1. RuIr (No. 164), (10-10)-oriented surface, 9.4 Å film: DFT (r2SCAN) surface energy 2.99 J/m2
2. indium(I) selenide (In2Se) (No. 194): DFT (r2SCAN) volume 28.0 Å³/atom
3. Mn4GeS8 (F-43m): DFT-PBEsol (remark: without LO-TO splitting) top optical phonon 448 cm-1
4. InB2P2As (P3m1), (11-20) surface, 3.5 Å film: DFT (r2SCAN) surface energy 0.37 J/m2